DFT results

amorphous InGaZnO4 of low density (5.24 g/cm³), O atom (bonded to 1 In, 1 Ga and 1 Zn; to 1 In, 1 Ga and 2 Zn without the defect; 2.06 Å from the defect) at interstitial H (charge +1; as a hydroxyl; nearest metals Ga at 2.4 Å, Zn at 2.5 Å, In at 2.9 Å, Zn at 2.9 Å and Zn at 3.0 Å); DFT-r2SCAN (remark: such values missed their lab check; a learned potential made the glass; includes a lasting rearrangement of the glass; the sign means little, as η is near 1); ¹⁷O quadrupole coupling constant (C_Q): 4.12 MHz; quadrupolar asymmetry parameter η_Q: 0.90